Computed values

RbCr5Te4Se4 in C2/m, transition: Curie by PBE force theorem, mean field => MFA Curie temperature from force-theorem J_ij 259 K
ZnMn2Se4 in Fd-3m, transition: Curie by PBE force theorem, mean field => MFA Curie temperature from force-theorem J_ij 274 K